PBEsol ΔSCF on r2SCAN+rVV10 geometries run on bare β-Si3N4(0001), surface Si atom (bonded to 3 N, and to N of the adsorbate; 0.2 Å below the adsorbate-free surface's top heavy atom; one of 2 alike) beside reacted SiH2(NHtBu)2 (split into C8H19N2Si (on N and Si), H (on Si) and 2 × H (on N)), coverage 0.67 per nm² (remark: its lab check passed, but had no case like this; the surface is metastable, as it has a lower form; other products may be lower) finished: Si 2p3/2 core-level binding energy (CLBE, from the surface's pre-adsorption vacuum level, aligned to one measured peak) = 107.02 eV, EB(Si 2p3/2) − EB(substrate Si 2p3/2) = 0.29 eV
PBEsol ΔSCF on r2SCAN+rVV10 geometries run on bare 2×2 adatom–rest-atom reconstructed (111) face of Si, surface Si atom (bonded to 3 Si, and to C of the adsorbate; 0.2 Å above the adsorbate-free surface's top heavy atom) beside intact adsorbed aniline, coverage 0.65 per nm² (remark: the real surface's full reconstruction is left out) finished: Si 2p3/2 core-level binding energy (CLBE, from the surface's pre-adsorption vacuum level, aligned to one measured peak) = 104.57 eV, EB(Si 2p3/2) − EB(substrate Si 2p3/2) = 0.35 eV
RPBE ΔSCF on r2SCAN+rVV10 geometries run on bare NiSi(010), in the setting Pnma, whose b is the shortest axis, surface Si atom (bonded to 4 Ni and Si, and to W of the adsorbate; level with the adsorbate-free surface's top heavy atom) beside reacted WCl5 (split into Cl4W (on Ni and Si) and Cl (on Si)), coverage 0.89 per nm² (remark: its lab check passed, but had no case like this; the thin slab distorts; the surface is metastable, as it has a lower form; other products may be lower) finished: Si 2p3/2 core-level binding energy (CLBE, Fermi-level reference, aligned to one measured peak) = 99.16 eV, EB(Si 2p3/2) − EB(substrate Si 2p3/2) = -0.52 eV
PBEsol ΔSCF on r2SCAN+rVV10 geometries run on uncovered (100) face of Si₀.₅Ge₀.₅, reconstructed into asymmetric dimers with primitive (2×2) periodicity, Si atom (bonded to 3 H and N; one of 3 alike) of intact adsorbed trisilylamine, coverage 0.82 per nm² (remark: its lab check passed, but had no case like this; one random arrangement of the alloy; at best metastable, as a reacted form is lower) finished: Si 2p3/2 core-level binding energy (CLBE, from the surface's pre-adsorption vacuum level, aligned to one measured peak) = 106.44 eV, EB(Si 2p3/2) − EB(substrate Si 2p3/2) = 2.15 eV
r2SCAN ΔSCF on r2SCAN+rVV10 geometries run on hydroxylated monoclinic HfO2(-111), with 2.3 terminal OH, 2.3 bridging OH and 2.3 H2O per nm², Si atom (in Cl3Si; bonded to 3 Cl, and to 2 O of the surface) of reacted SiCl4 (split into Cl3Si (on Hf and O) and Cl (with no bond to the surface)), coverage 0.76 per nm² (remark: its lab check passed, but had no case like this; other products may be lower) finished: Si 2p3/2 core-level binding energy (CLBE, from the surface's pre-adsorption vacuum level, aligned to one measured peak) = 107.43 eV
PBEsol ΔSCF on r2SCAN+rVV10 geometries run on (101) face of alpha-cristobalite SiO₂ carrying 4.9 hydroxyls per square nanometre as single silanols, Si atom (in C4H12NO3Si; bonded to H, O and N, and to O of the surface) of the adsorbed product of the step O-SiH2(NHtBu)* + O3 → O-SiH(NHtBu)(OOOH)* (earlier: SiH2(NHtBu)2 binds at O-H and loses NHtBu as tBuNH2), coverage 0.61 per nm² (remark: its lab check passed, but had no case like this; the product may have lower forms) finished: Si 2p3/2 core-level binding energy (CLBE, from the surface's pre-adsorption vacuum level, aligned to one measured peak) = 107.69 eV, EB(Si 2p3/2) − EB(substrate Si 2p3/2) = -0.71 eV